Calculated properties

* Ge4SeS3 (P-1), Nb on Ge's site, an ordered alloy, on the 2i site with 3 S neighbours at a mean 2.44 Å: DD-RSH-CAM closest niobium–sulfur distance, charge state +2 2.46 Å, distance of the Nb atom from the lattice site, charge +2 0.45 Å, closest niobium–sulfur distance, charge state +1 2.49 Å, distance of the Nb atom from the lattice site, charge +1 0.54 Å, closest niobium–sulfur distance, charge state 0 2.52 Å, distance of the Nb atom from the lattice site, charge 0 0.77 Å
* Ge4Se3S (P-1), Nb on Ge's site, an ordered alloy, on the 2i site with 1 S + 2 Se neighbours at a mean 2.53 Å: DD-RSH-CAM closest niobium–sulfur distance, charge state +2 2.38 Å, distance of the Nb atom from the lattice site, charge +2 0.47 Å, closest niobium–sulfur distance, charge state +1 2.49 Å, distance of the Nb atom from the lattice site, charge +1 0.52 Å, closest niobium–sulfur distance, charge state 0 2.53 Å, distance of the Nb atom from the lattice site, charge 0 0.74 Å